Computed values

short-circuited RuO$_2$(100)/Pca2_1-Hf$_{0.5}$Zr$_{0.5}$O$_2$(001)/RuO$_2$(100) heterostructure with each electrode terminated by its O plane, 8 cation planes thick, ordered alloy, rutile RuO2 strained to fit the film, abrupt single-domain model, polarization counted from cubic fluorite, with 1/2 O removed for each outermost cation at its top interface, polarized away from the top interface by r2SCAN+rVV10 (remark: not checked against measurements; sensitive to spin; sensitive to spin in the reference capacitor; the reference film became distorted at an interface) => change in conduction band offset at the top electrode relative to the stoichiometric interface -1.56 eV
4H-SiC(0001)–H (one H per topmost Si) after Cl substitution at 12.2 sites per nm², cell area 0.98 nm² by HSE06//r2SCAN+rVV10 (remark: a rebuilt layer, which a real surface needn't reach; on the hexagonally stacked one of this polytype's two terraces; r2SCAN+rVV10 missed its lab check on level shifts) => E$_{VBM}$ − E$_{vac}$ for the upper half of the slab -6.92 eV, LUMO level of the upper half of the slab relative to vacuum -4.26 eV
amorphous In-Ga-Zn oxide (In:Ga:Zn = 1:1:4), Ga atom (bonded to 4 O at 1.79 to 1.94 Å), defect-free, quenched sample 6 by LAK on r2SCAN geometries (remark: such values missed their lab check; a learned potential made the glass) => ⁷¹Ga QCC (C_Q) -29.0 MHz
monoclinic HfO$_2$, Ta dopant on a Hf site next to a Zr dopant on a Hf site (Ta$_{\mathrm{Hf}}$–Zr$_{\mathrm{Hf}}$), charge 0, spin 1/2, about C1 symmetry, nucleus: Hf with 7 O at 2.04 to 2.25 Å, 3.42 Å from the atom with the most spin by PBEsol on HSE06 geometries (remark: hardly checked against measurements for such a metal; the isotropic part lacks core polarization) => isotropic hyperfine coupling constant of ¹⁷⁷Hf 26.4 MHz, ¹⁷⁷Hf dipolar HFC A$_{dip}$ (A∥ = A$_{iso}$ + 2A_dip) -0.58 MHz